First-principles data

Ca₄MgSe₅ (space group R-3m, rhombohedral) was studied in DFT (PBEsol), where its lowest optical phonon at the zone centre (negative if imaginary) equals 59.10 cm⁻¹, its mean electronic relative permittivity equals 6.029, its mean lattice thermal conductivity at 300 K equals 6.705 W/(m K), its lattice thermal conductivity across the c axis at 300 K equals 6.440 W/(m K), its lattice thermal conductivity along the c axis at 300 K equals 7.236 W/(m K) and its mean lattice thermal conductivity at 300 K with a single isotope of each element equals 7.053 W/(m K).
PtSSe (space group C2/m, monoclinic) (+2.4% biaxial strain in the (100) plane) was studied in optPBE-vdW, where its lowest optical phonon at the zone centre (negative if imaginary) equals 91.62 cm⁻¹.
Within r²SCAN+D3(BJ), V₂TiWS₈ (space group Pmm2, orthorhombic) is found to have a lowest optical phonon at the zone centre (negative if imaginary) of 28.99 cm⁻¹.
Within r2SCAN meta-GGA, AgAlS₂ (space group R-3m, rhombohedral) is found to have a lowest optical phonon at the zone centre (negative if imaginary) of 67.23 cm⁻¹.